When the etch step (*Si)3Si• + FNO(g) → (*Si)3SiF + NO(g) (the dangling bond taking F from FNO) on hydrogen-terminated silicon (111) with one Si-H bond per top-layer atom (1.15 nm² cell) is calculated with r2SCAN+rVV10 (remark: other bonds change too), the zero-point energy correction to the reaction energy from separated reactants to separated products is 0.00 eV.